Simulation summary

Rb4ZnFe2GeS8 in P2 | r2SCAN meta-GGA | volume per atom 28 Å^3/atom